Within LDA, a sheet of BiSbSe3 (-1.2% biaxial strain in its plane) is found to have a calculated bandgap energy of 0.83 eV.

Within B3LYP, cubic Mg2Si (Fm-3m, cubic) is found to have a calculated bandgap energy of 1.13 eV. Experiment gives Mg2Si (Fm-3m) a band gap of 0.77 eV (antifluorite, 0 K, indirect).

Within PBE+U, orthorhombic Sn2PbBaO6 (Pmm2, orthorhombic) is found to have a calculated bandgap energy of 0.19 eV.

hexagonal LaYCl6 (P-6, hexagonal) (+1% (0001) biaxial strain) was studied in PBE, where its calculated bandgap energy equals 3.86 eV.

Mo2SeTe3 (P3m1) (+0.8% uniaxial strain along [0001]) was studied in PBE0, where its calculated bandgap energy equals 1.75 eV.

Within r2SCAN+rVV10, hexagonal Zr3Ge3N8 (P-6, hexagonal) is found to have a calculated bandgap energy of 1.89 eV.

Within HSEsol, orthorhombic AlGaNSb (Pmm2, orthorhombic) is found to have a calculated bandgap energy of 0.00 eV.

monoclinic SiGe5N8 (Pm, monoclinic) (-0.8% (001) biaxial strain) was studied in PBE, where its calculated bandgap energy equals 2.23 eV.

Within HSE06@PBE, orthorhombic Ge2N2O (Cmc21, orthorhombic) is found to have a calculated bandgap energy of 4.26 eV.

trigonal CaH2O2 (P-3m1, trigonal) was studied in rSCAN, where its calculated bandgap energy equals 4.90 eV.

Within PBE, orthorhombic GeSi2O6 (C222, orthorhombic) (under an applied pressure of 3 GPa) is found to have a calculated bandgap energy of 4.46 eV.

zinc blende FeN (+1% (001) biaxial strain) was studied in AM05, where its calculated bandgap energy equals 0.00 eV.